DFT results

bare Ir(111), reaction [C4H9S]* + MoO2Cl2 → Cl* + [C4H9S]MoO2Cl at a full inhibitor layer of butanethiol (bound by BuSH → C4H9S* + ½ H2; 5.7 per nm²), 1.59 nm² cell, gas at 10 Pa
functional: transition-state theory on rev-vdW-DF2//r2SCAN+rVV10
remark: not checked against measurements; from a constrained structure, not a true saddle; the top may be a constrained point on the way into the layer; with estimated vibrations
log10 of the net rate per site in s⁻¹ at 250 °C, ignoring competing reactions: -21.3
log10 of the net rate per site in s⁻¹ at 400 °C, ignoring competing reactions: -16.6
log10 of the net rate per site in s⁻¹ at 550 °C, ignoring competing reactions: -13.6

Mo(110) (clean surface), reaction MoCl5 → MoCl4* + Cl* at a full inhibitor layer of FC6H4NH2 (bound by FC6H4NH2 → C6H5NF* + ½ H2; 2.6 per nm²), less one molecule per cell,, 1.54 nm² cell, gas at 10 Pa
functional: transition-state theory on rev-vdW-DF2//r2SCAN+rVV10
remark: not checked against measurements; its electronic state is in doubt; the product can fall back, so it assumes a further step that takes 1 s; with estimated vibrations
log10 of the net rate per site in s⁻¹ at 250 °C, ignoring competing reactions: -0.8
log10 of the net rate per site in s⁻¹ at 400 °C, ignoring competing reactions: -0.6
log10 of the net rate per site in s⁻¹ at 550 °C, ignoring competing reactions: -0.5